At the optB86b-vdW level, a (100)-oriented Pd1 Pt1 Si2 Ti2 surface (Pmn2_1, orthorhombic) (3.8 Å thick) (remark: doubtful: it includes the strain energy of another functional's geometry) shows a surface energy of 2.30 J/m².
According to PBEsol, lithium selenate (P2_1/c, monoclinic) (remark: doubtful) has a hole mass (harmonic mean over directions) of 8.546 m_e.
At the PBE level, a (10-11)-oriented Co1 Rh1 surface (R-3m, rhombohedral) (4.5 Å thick) shows a net moment of 1.18 μB per atom.
According to PW91, V(Mo) (q = 0) (site 2 of 2) in ordered W0.25Mo0.75C (Pmm2, orthorhombic) (32-atom supercell) has a density of states within about 0.4 eV of the Fermi level of 0.326 states/eV per atom.
According to r²SCAN+SOC, Pt(Fe) in Cr3 Fe3 Ir2 (P-6m2, hexagonal) (site fraction 1/9) has a density of states within about 0.4 eV of the Fermi level of 0.956 states/eV per atom.
According to LDA, a neutral Sb vacancy (site 1 of 2) in GeBi2Sb2Te7 (P3m1) (36-atom cell, from the pure elements) (remark: doubtful: it includes the strain energy of another functional's geometry) has a defect formation energy of 2.41 eV.
At the PBEsol level, W(Nb) in N3 Nb1 Ti2 (I4/mmm, tetragonal) (site fraction 1/5) shows a density of states within about 0.4 eV of the Fermi level of 0.431 states/eV per atom.
According to rVV10, a neutral Ge vacancy in SnGeO4 (P-3m1) (24-atom cell) has a net spin moment of the cell of 4 μB and a largest spin moment on one atom of 0.456 μB.
At the PBEsol level, the (100) surface of BVS4 (I-4) (5.1 Å film) shows a mean distance to the nearest neighbour of 1.980 Å, a distance between the film's outermost nuclei of 2.365 Å and a shortest distance between two atoms of 1.948 Å.
According to RPBE, AlCu (R-3m) (remark: doubtful: it includes the strain energy of another functional's geometry) has an energy of formation of -0.10 eV per atom. Measurements on AlCu (C2/m) find a formation enthalpy of -9.8 kcal/mol (298 K).
At the PBEsol level, a (11-20)-oriented CuPt-ordered Ga0.5Al0.5As surface (8.0 Å thick) shows an ionization potential of 5.20 eV.
According to PBE+D3(BJ), a two-dimensional (2D) nanosheet of Mo1 Re1 S4 (C2/m, monoclinic) (layer count 1) has a cleavage energy of 0.59 J/m².
At the TPSS level, P(C) (site 3 of 4) in C6 Nb1 Ta5 (P2/m, monoclinic) (doped with 8.33% phosphorus) shows a density of states within about 0.4 eV of the Fermi level of 0.295 states/eV per atom.
According to WC, V(Zn) (q = 0) in La1 O1 P1 Zn1 (P4/nmm, tetragonal) (-2.4% biaxial strain in the (001) plane of the ordered structure, 32-atom supercell, referenced to the pure elements) (remark: doubtful: it includes the strain energy of another functional's geometry) has a defect formation energy of 2.09 eV.
At the PBE+D3(BJ) level, Bi2 S2 Se1 (P2/m, monoclinic) (remark: doubtful: the gap is so narrow that the bands may be inverted) shows a hole mass (harmonic mean over directions) of 0.191 m_e.
According to PBEsol, a (10-10)-oriented Na2 Pt1 surface (P6_3/mmc, hexagonal) (8.5 Å thick) (remark: doubtful) has a surface energy of 0.39 J/m².
According to PBEsol, a (100)-oriented In1 Ni2 Ti2 surface (P4_2/mnm, tetragonal) (13.7 Å thick) has a surface energy of 2.17 J/m².
At the PBE level, Ir1 Ru1 (P-6m2, hexagonal) shows a lattice constant a of 2.737 Å, a lattice constant c of 4.352 Å, a density of 17.25 g/cm³, a mean distance to the nearest neighbour of 2.689 Å and a shortest distance between two atoms of 2.689 Å.
According to PBEsol, a (11-20)-oriented Si5 Sn1 surface (P3m1, trigonal) (8.0 Å film with H-terminated surfaces) has an ionization potential of 4.68 eV.
According to PBE, a (100)-oriented Ge1 Mn2 Ru1 surface (Ama2, orthorhombic) (6.1 Å thick) has a density of states within about 0.2 eV of the Fermi level of 1.014 states/eV per atom, a spin polarisation near the Fermi level of 17.26 % and a largest spin moment on one atom of 3.067 μB.
According to PBE+D3(BJ), hafnium(IV) oxide (P-3m1, trigonal) has an energy of formation of -3.36 eV per atom. As measured, HfO2 (phase not stated) has a formation enthalpy of -1113 kJ/mol (298 K).
According to PBEsol, a (010)-oriented ordered Zr0.5Ti0.5Si surface (P2_1/m, monoclinic) (5.6 Å thick) (remark: doubtful: it includes the strain energy of another functional's geometry) has a surface energy of 2.05 J/m².
At the PBE level, a two-dimensional (2D) nanosheet of ordered In0.5Ga0.5Se0.75Te0.25 (remark: doubtful) shows an ionization potential of 5.21 eV.
At the PBEsol level, ordered Sn0.2Si0.4Ge0.4 (Cm, monoclinic) shows an energy of formation of 0.07 eV per atom.